Simulation summary

With HSE12, we obtain for a neutral Si vacancy (next to 2 Ge and 2 Si) in GeSi2 (P2/m) (48-atom cell) (remark: doubtful: the moment doesn't fit the electron count, so bands are partly filled on this k-mesh) a calculated ε(lowest unoccupied) − ε(highest occupied) of 0.000 eV, a net spin magnetic moment per cell of 0.750 Bohr magnetons and a largest local magnetic moment (spin contribution) of 0.223 Bohr magnetons. With PBEsol, we obtain for a neutral Li interstitial in Si5Ge3Sn2 (Imm2) (30-atom cell) a calculated ε(lowest unoccupied) − ε(highest occupied) of 0.000 eV. Calculations on V substituting for Sb (6-fold site) in Sb4Te3 (R-3m) (1 in 16) with SCAN+rVV10 (remark: doubtful: the moment doesn't fit the electron count, so bands are partly filled on this k-mesh) yield a calculated ε(lowest unoccupied) − ε(highest occupied) of 0.000 eV. With HISS, we obtain for a neutral Y-on-W antisite defect (YW) in monoclinic NaYCoWO6 (P2_1) (40-atom cell) a calculated ε(lowest unoccupied) − ε(highest occupied) of 3.441 eV, a net spin magnetic moment per cell of 15 Bohr magnetons and a largest local magnetic moment (spin contribution) of 3.153 Bohr magnetons. Calculations on a Cu-for-Al substitution (CuAl) in cubic Ca4Al6O13 (I-43m) (1 in 12) with LDA yield a calculated ε(lowest unoccupied) − ε(highest occupied) of 1.590 eV. With HSE06, we obtain for a Si-for-N substitution (SiN) in B1 YN (1 in 27) a calculated ε(lowest unoccupied) − ε(highest occupied) of 0.000 eV, a net spin magnetic moment per cell of 1 Bohr magnetons and a largest local magnetic moment (spin contribution) of 0.221 Bohr magnetons. Calculations on a H-for-O substitution (HO) (next to 1 Sn and 2 Ti) in tetragonal Sn2TiO4 (P4_2/mbc) (1 in 16) with ωB97X yield a calculated ε(lowest unoccupied) − ε(highest occupied) of 6.550 eV, a net spin magnetic moment per cell of 1 Bohr magnetons and a largest local magnetic moment (spin contribution) of 0.451 Bohr magnetons. With HSE06, we obtain for a neutral S vacancy (site 3 of 4) in W2S2SeTe (P3m1) (36-atom cell) (remark: doubtful: the run may have ended in a false, metastable or unconverged electronic or spin state) a calculated ε(lowest unoccupied) − ε(highest occupied) of 0.096 eV. Calculations on a neutral S-on-Au antisite defect (SAu) in monoclinic K2AuAsS4 (P2_1/m) (32-atom cell) with HSE06 yield a calculated ε(lowest unoccupied) − ε(highest occupied) of 1.373 eV, a net spin magnetic moment per cell of 1 Bohr magnetons and a largest local magnetic moment (spin contribution) of 0.307 Bohr magnetons. Calculations on an As-for-Se substitution (AsSe) in tetragonal Mg2CdZnSe4 (I-42m) (1 in 16) with DD-r2SCANH yield a calculated ε(lowest unoccupied) − ε(highest occupied) of 0.000 eV. With PBEsol+D3, we obtain for a N-for-O substitution (NO) (site 3 of 4) in monoclinic BaGa4O7 (C2/c) (1 in 14) a calculated ε(lowest unoccupied) − ε(highest occupied) of 0.763 eV. With HSE06, we obtain for a neutral Al-on-As antisite defect (AlAs) (next to 1 Al and 3 B) in rhombohedral GaAl2BAs4 (R3m) (32-atom cell) (remark: doubtful: the moment doesn't fit the electron count, so bands are partly filled on this k-mesh) a calculated ε(lowest unoccupied) − ε(highest occupied) of 0.000 eV, a net spin magnetic moment per cell of 1 Bohr magnetons and a largest local magnetic moment (spin contribution) of 0.165 Bohr magnetons. With r2SCAN, we obtain for a Pd-for-Cu substitution (PdCu) in hexagonal SrCuBi (P6_3/mmc) (1 in 8) a calculated ε(lowest unoccupied) − ε(highest occupied) of 0.000 eV. Calculations on Ca4Y7PbO16 (C2/m) (far pair) with r2SCAN yield a calculated ε(lowest unoccupied) − ε(highest occupied) of 1.856 eV. Calculations on the neutral Zr vacancy (VZr) in monoclinic ZrSnS3Se (C2/m) (24-atom cell) with LDA yield a calculated ε(lowest unoccupied) − ε(highest occupied) of 0.056 eV. With r2SCAN, we obtain for Ga3BNP3 (Amm2) a calculated ε(lowest unoccupied) − ε(highest occupied) of 0.040 eV.